Computed values

[DFT (r2SCAN)] ordered ZnSe₀.₂S₀.₈ (space group I4̄): total magnetic moment per atom = 0.00 μB/atom
[hybrid DFT (HSE06)] ZnGa3ON3 (space group P1): total magnetic moment per atom = 0.00 μB/atom
[HSE06+D3] ordered AlSb₀.₅As₀.₅ (space group I4̄2d): total magnetic moment per atom = 0.00 μB/atom
[DFT (r2SCAN)] Pa₃Te (space group Pm3̄m): total magnetic moment per atom = 0.00 μB/atom
[r2SCAN+U] Cu2Fe2Ge4O13 (space group P21/m): total magnetic moment per atom = 0.00 μB/atom
[hybrid DFT (HSE06)] YAlN2 (space group Pmc21): total magnetic moment per atom = 0.00 μB/atom
[hybrid DFT (HSE06)] BaSe3 (space group P-421m): total magnetic moment per atom = 0.00 μB/atom
[DFT (r2SCAN)] SiC₄N₄H₁₀ (space group C2/c): total magnetic moment per atom = 0.00 μB/atom
[r2SCAN+rVV10] HgSnAs₂ (space group I4̄2d): total magnetic moment per atom = 0.00 μB/atom
[r2SCAN+rVV10] AgMg3Se4 (space group I-42m) (remark: the magnetic order is undecided): total magnetic moment per atom = 0.09 μB/atom
[DFT (r2SCAN)] Tc₅Si (space group C2/m): total magnetic moment per atom = 0.00 μB/atom
[r2SCAN+rVV10] Na₅Nd₄Ge₄O₁₆F (space group I4̄) (remark: 4f moments left out): total magnetic moment per atom = 0.00 μB/atom
[r2SCAN+rVV10] LiGe₃SbTe₅ (space group R3m): total magnetic moment per atom = 0.00 μB/atom
[DFT-PBEsol] Mg₂VRh₅B₂ (space group P4/mbm) (remark: the magnetic order is undecided): total magnetic moment per atom = 0.00 μB/atom
[DFT (r2SCAN)] AuSi (space group P6₃/mmc): total magnetic moment per atom = 0.00 μB/atom
[hybrid DFT (HSE06)] Mg₂Ge₂AsP₃ (space group C2): total magnetic moment per atom = 0.00 μB/atom